DFT results

Crystal & Space group & System & Functional & Remark & Result \\
\hline
InCuSTe & Cc, monoclinic & (0 1 0)-oriented surface, 4.1 Å thin film & r²SCAN & - & surface energy γ 0.3 J m-2 \\
ordered CdSe$_{0.375}$Te$_{0.625}$ & Cm, monoclinic & - & PBEsol & - & calculated largest spacing between adjacent energy levels near the Fermi level 0.471 eV; calculated energy separation between the highest filled and lowest empty states 0.471 eV \\
TaBa$_2$As$_3$ & Cmcm, orthorhombic & neutral arsenic-on-tantalum antisite (As$_\text{Ta}$), calculated in a cell of 24 atoms & HSE06 & - & DOS within ~0.4 eV of E$_F$ 0.163 states/eV per atom \\
AlCa$_3$O & Pm$\bar{3}$m, cubic & iron on the aluminum site (Fe$_\text{Al}$), doped with 12.5% iron & r²SCAN & doubtful & spin polarization near the Fermi level 5.29 %; total magnetization of the cell 4.854 μB \\
Sr3La4O9 & R3 & neutral Sr-on-La antisite (site 2 of 4), 32-atom cell & PBEsol & - & total magnetization of the cell 0.901 μB; largest local magnetic moment (spin contribution) 0.116 μB \\
Ga$_3$NiPt$_4$La$_2$ & P$\bar{4}$m2, tetragonal & neutral nickel-on-platinum antisite (Ni$_\text{Pt}$) (site 3 of 3), calculated in a cell of 30 atoms & HSE06 & - & DOS within ~0.4 eV of E$_F$ 0.425 states/eV per atom \\
CuNi$_2$PdSc$_4$ & R$\bar{3}$m, rhombohedral & - & HSE03 & - & DOS within ~0.4 eV of E$_F$ 0.544 states/eV per atom \\
ordered Ge$_{0.3125}$Si$_{0.6875}$ & P3m1, trigonal & - & HSE06 & - & calculated largest spacing between adjacent energy levels near the Fermi level 0.850 eV; calculated energy separation between the highest filled and lowest empty states 0.850 eV \\
AuAg8 & I4/mmm & (110) surface, 18.2 Å film & EAM (force field) & - & surface energy γ 0.9 J m-2 \\
H$_3$Sn$_2$PCO$_3$Cl$_2$ & P$\bar{1}$, triclinic & arsenic on the carbon site (As$_\text{C}$), site fraction 1/4 & B1WC & - & calculated largest spacing between adjacent energy levels near the Fermi level 1.689 eV; calculated energy separation between the highest filled and lowest empty states 1.279 eV; total magnetization of the cell 1 μB; largest local magnetic moment (spin contribution) 0.149 μB \\
Al$_2$Ta$_3$ & P4/mbm, tetragonal & (1 0 0)-oriented surface, 13.8 Å thin film & r²SCAN & - & surface energy γ 2.9 J m-2 \\
Cs2AgFeCl6 & Fm-3m & neutral Cl vacancy, 40-atom cell & PBEsol & not the ground state; doubtful: the moment doesn't fit the electron count, so bands are partly filled on this k-mesh & total magnetization of the cell 17.66 μB; largest local magnetic moment (spin contribution) 3.624 μB \\
AlGaBaTe$_4$ & - & (100) slab, ≈8-Å-thick layer with the outermost Te substituted by Se, indices in the ordered crystal's lattice basis & r²SCAN & - & calculated direct band gap 2.447 eV \\
AlGaTeSe & P3m1, trigonal & neutral selenium vacancy defect (Vac$_\text{Se}$) (site 1 of 4), calculated in a cell of 48 atoms & HISS & - & calculated largest spacing between adjacent energy levels near the Fermi level 1.087 eV; calculated energy separation between the highest filled and lowest empty states 1.087 eV \\
HfPbTl$_2$S$_4$ & C2/c, monoclinic & - & r²SCAN+rVV10 & - & calculated largest spacing between adjacent energy levels near the Fermi level 1.044 eV; calculated energy separation between the highest filled and lowest empty states 1.044 eV \\
Ba2Ti5O9 & P4/mmm & neutral Ba vacancy, 32-atom cell & r²SCAN & - & DOS within ~0.4 eV of E$_F$ 0.345 states/eV per atom \\